Computed values

crystal, space group, functional, result
Hf₄Ti₂C₃Sb₃, #15, r²SCAN, average Hf Bader charge 1.70 e; average Ti Bader charge 1.50 e; average C Bader charge -2.22 e; average Sb Bader charge -1.04 e
BaAgCuBr₅, #15, r2SCAN+U+rVV10, average Ag Bader charge 0.61 e; average Ba Bader charge 1.60 e; average Cu Bader charge 0.63 e; average Br Bader charge -0.57 e
HfNiSi₂, #71, r²SCAN, average Hf Bader charge 1.49 e; average Ni Bader charge -0.54 e; average Si Bader charge -0.47 e
Ni₈ZnSi₂, #12, r²SCAN, average Ni Bader charge -0.18 e; average Zn Bader charge 0.29 e; average Si Bader charge 0.57 e
LiBaLaS3, Pnma, r2SCAN+rVV10, average Li Bader charge 0.87 e; average Ba Bader charge 1.46 e; average La Bader charge 1.93 e; average S Bader charge -1.42 e
LiPuF4, I41/a, r2SCAN+U, average Li Bader charge 0.92 e; average Pu Bader charge 2.35 e; average F Bader charge -0.82 e
BaPr₂CuO₅, #127, r2SCAN+U, average Ba Bader charge 1.55 e; average Pr Bader charge 2.14 e; average Cu Bader charge 1.02 e; average O Bader charge -1.37 e
CsCrPuO6, Imma, r2SCAN+U, average Cs Bader charge 0.91 e; average Cr Bader charge 2.11 e; average Pu Bader charge 2.78 e; average O Bader charge -0.97 e
CsTlAg₂F₆, #146, r²SCAN, average Cs Bader charge 0.92 e; average Tl Bader charge 1.89 e; average Ag Bader charge 0.79 e; average F Bader charge -0.73 e
LiCrV(P2O7)2, P1, r2SCAN+U, average Li Bader charge 0.92 e; average Cr Bader charge 2.02 e; average V Bader charge 2.34 e; average P Bader charge 3.89 e; average O Bader charge -1.49 e
V₆CoAl, #200, r²SCAN, average V Bader charge 0.32 e; average Co Bader charge -1.56 e; average Al Bader charge -0.34 e
La3Rh2Ir7, R-3m, r²SCAN, average La Bader charge 1.57 e; average Rh Bader charge -0.19 e; average Ir Bader charge -0.62 e
Ca₂LaAg, #99, r²SCAN, average Ca Bader charge 0.80 e; average La Bader charge 0.19 e; average Ag Bader charge -1.79 e
Fr₃Co₂F₇, #139, r2SCAN+U, average Fr Bader charge 0.93 e; average Co Bader charge 1.54 e; average F Bader charge -0.84 e
WRuIr₂, #40, r²SCAN, average W Bader charge 1.22 e; average Ru Bader charge -0.10 e; average Ir Bader charge -0.56 e
Ba₃SrCl₄F₄, #99, r²SCAN, average Ba Bader charge 1.66 e; average Sr Bader charge 1.70 e; average Cl Bader charge -0.82 e; average F Bader charge -0.85 e